Computed values

amorphous In-Zn mixed oxide with a molar In-to-Zn ratio of 1:5, O atom (bonded to 1 In and 3 Zn at 1.93 to 2.15 Å), pristine, quenched model 3 / HSE06 on r2SCAN geometries (remark: such values missed their lab check; a learned potential made the glass) / electric quadrupole coupling constant C_Q of the O-17 nucleus 1.60 MHz
Cl at the coincidence interface of Ir(111) with N-terminated WC-type TaN(0001), one solute atom per 1.02 nm², matched at 16:13 surface cells, rotated by 13.9°, TaN strained by 2.7% and 2.7% / RPBE (remark: the same calculation in r2SCAN missed its lab check; an idealized interface, with no sites tried inside the TaN; the fracture surfaces are metastable) / Rice-Wang ΔW_sep per solute, solute retained on the cleaved TaN surface (< 0 embrittling) -4.22 eV
reaction IrCp(CO)2* + H* → Ir(CO)2* + CpH* on Ir(100) / rev-vdW-DF2 (remark: this method puts whole depositions too far uphill; an adsorbate's ring lies on the surface, and has nearly left its metal) / energy change of the surface reaction, each species adsorbed on its own 0.07 eV
AlSb (space group F-43m) doped with 5.4×10²⁰ cm⁻³ C occupying 3.12% of the Sb sublattice, ordered doping with neutral centers, lattice parameters constrained to undoped r2SCAN+rVV10 values, excluding spin-orbit coupling / HSE06 on r2SCAN geometries (remark: not checked against measurements) / L-valley energy relative to the conduction band minimum in the undoped host 0.191 eV / change in L-valley energy upon doping, measured from the conduction band edge -0.030 eV / CBM-referenced Gamma-valley energy of the dopant-free host 0.527 eV / doping-induced change in the conduction valley offset EΓ − Ec 0.005 eV